{"formula": "SrN6", "sg": "P21/m, #11", "xc": "PBEsol+D3", "formation energy per atom [eV atom⁻¹]": -0.45, "measured": "SrN6 (Fddd): formation enthalpy = 1.7 kcal/mol"}